[GGA-PBEsol] cubic UCo4Sn in F-43m: enthalpy of formation = -0.1 eV atom⁻¹